Calculated properties

HSE06 run on ScSbO4 (Cmmm) finished: formation energy = -2.41 eV/atom
r2SCAN run on D022-Mn3Ge finished: formation energy = -0.15 eV/atom